Calculated properties

Crystal, System, Method, Remark, Most stable charge state over the full EF range of the a-InGaZn4O7 bandgap [e]
interstitial H near the interface of amorphous HfO2 on amorphous InGaZn4O7, "1.6 Å into the amorphous InGaZn4O7 from interface 2, bonded to 1 O at charge +1, bonded to 1 Hf + 2 Zn at charge -1", TASK, one site in one model; shallow levels aren't counted, 1
O vacancy with added H near the amorphous Al2O3/amorphous InGaZn4O7 interface, "d_int = 0.7 Å (in a-Al2O3, from interface #1)", DFT (r2SCAN), one site in one model; shallow levels aren't counted; the passivant doesn't stay bonded at the defect; includes a wider rearrangement of the stack; its depth differs with its charge, 3